DFT (r2SCAN) run on double perovskite RuGdBa2O6 finished: magnitude of C_Q(Gd) = 9.59 MHz, highest-frequency Gd NQR line = 4.80 MHz, main component V_zz of the EFG tensor at Ru = 0.40 ×10²¹ V/m², Ru quadrupolar asymmetry parameter η_Q = 0.03, magnitude of C_Q(Ru) = 4.43 MHz, highest-frequency Ru NQR line = 1.33 MHz
DFT (r2SCAN) run on AlIn2Hf6 in P-62m finished: magnitude of C_Q(Al) = 5.78 MHz, highest-frequency Al NQR line = 1.74 MHz